Simulation summary

B3LYP run on triclinic BeGa8N8O16Zn15 (space group P1, triclinic) finished: heat of formation = -1.30 eV per atom